First-principles data

trigonal Zr₂Pt₂Se₇Te in P3m1, [11̄00]–[112̄0] shear strain: +3.6% by HSE06+D3(BJ) → calculated band gap 0.00 eV
rhombohedral CuSbSeTe in R3̄m by PET-OMat-S+D3(BJ) (machine-learned potential) → shear modulus (Hill average) 14.79 GPa, Young's modulus (Hill average) 39.76 GPa, elastic constant C11 74.51 GPa, elastic constant C12 34.17 GPa, elastic constant C13 27.54 GPa, elastic constant C33 59.62 GPa
tetragonal strontium manganese antimonide SrMnSb₂ in P4/nmm, (001) in-plane biaxial strain of +1.5% by PBEsol+DMFT → calculated band gap 0.00 eV
monoclinic cadmium mercury zinc telluride Cd₃Hg₂ZnTe₆ in Cm, (001) in-plane biaxial strain of -3% by r²SCAN → energy relative to the unstrained cell 14.07 meV/atom, mean in-plane stress, positive in tension -2.143 GPa
In2Si2O7 in C2/m, -4.5% biaxial strain in the (010) plane, other dimensions held by DD-RSH-CAM → calculated band gap 7.37 eV
trigonal TaSi₃CGe₃ in P3m1 by HSE (remark: doubtful: it includes the strain energy of another functional's geometry) → formation energy 0.22 eV per atom
In2Al3P4Sb in Imm2, on the lattice of In2Al3As4Sb by r²SCAN → shear modulus (Hill average) 37.96 GPa, Young's modulus (Hill average) 90.56 GPa, Poisson's ratio (Hill average) 0.193, longitudinal speed of sound in a polycrystal 5.328 km/s, transverse speed of sound in a polycrystal 3.286 km/s
tetragonal lanthanum silver silicide LaAg₂Si₂ in I4/mmm by r²SCAN → formation energy -0.50 eV per atom
rhombohedral Ga₄NAs₂P in R3m, at 2.5 GPa by mBEEF → volume 18.8 Å³ per atom
tetragonal Ti-V-Al compound TiVAl in I4mm by MACE-MPA-0 (machine-learned potential) → lowest optical phonon at the zone centre (negative if imaginary) 190.7 cm⁻¹
monoclinic chromium fluoride CrF₅ in C2/m, in the MoF₅ lattice by HSE06+D3(BJ) → net magnetic moment 0.17 μB per atom
orthorhombic Ag-Zn compound Ag₅Zn₃ in Cmmm, in the Pt₅Zn₃ lattice by r²SCAN → density of states within about 0.2 eV of the Fermi level 0.254 states/eV per atom